First-principles data

compound & space group & functional & remark & net moment [μB per atom] \\
\hline
La$_{7}$Ir$_{5}$ & C2/m & r2SCAN+rVV10 & - & 0.00 \\
Ca$_{2}$Ni$_{12}$Si$_{7}$ & P$\bar{6}$ & r²SCAN & - & 0.00 \\
LiPdAl2 & Fm-3m & PBEsol & - & 0.00 \\
B-Ta2O5 & C2/c & r2SCAN+rVV10 & - & 0.00 \\
MgGa$_{2}$SiN$_{4}$ & I$\bar{4}$2m & PBEsol & - & 0.00 \\
ordered CdTe$_{0.5}$Se$_{0.5}$ & P$\bar{4}$m2 & r²SCAN & - & 0.00 \\
Ag3TaSe4 & P-43m & r²SCAN & - & 0.00 \\
Ca$_{2}$SF$_{2}$ & P$\bar{3}$m1 & r²SCAN & - & 0.00 \\
La4Mg & I4/mmm & optB86b-vdW & - & 0.00 \\
Sc5HfN5 & C2/m & r2SCAN+rVV10 & - & 0.00 \\
TiNb$_{5}$C$_{5}$ & C2/m & r²SCAN & - & 0.00 \\
Fe$_{64}$PtSi$_{63}$ & Pm$\bar{3}$m & r²SCAN & the magnetic order is undecided & 0.00 \\
K$_{2}$ZnGeH(SH)S$_{3}$ & P$\bar{1}$ & r²SCAN & - & 0.00 \\
Cr2TeO6 & P42/mnm & r²SCAN & - & 0.00 \\
CaPt$_{4}$Si$_{2}$ & P4$_{2}$/mnm & r²SCAN & - & 0.00 \\
LaNi$_{4}$Cu & Cmmm & PBEsol & - & 0.00 \\
Cs$_{2}$ZrO$_{3}$ (cesium zirconate) & Cmcm & HSE06 & - & 0.00 \\
Rb$_{2}$Ag$_{2}$ZrS$_{4}$ & C222 & r2SCAN+rVV10 & - & 0.00 \\
LuYO3 & P63/mmc & r²SCAN & - & 0.00 \\
Ca3Ga2Si3O12 & Ia-3d & r2SCAN+rVV10 & - & 0.00 \\
Mg16ZrSn15P32 & I-4 & r2SCANh & - & 0.00 \\
orthorhombic lanthanum chromite & - & r2SCAN+U & - & 0.00 \\
La$_{4}$IrSe$_{3}$ & Cmmm & r2SCAN+rVV10 & - & 0.00 \\
Zr3TlO & Cmcm & r²SCAN & - & 0.00 \\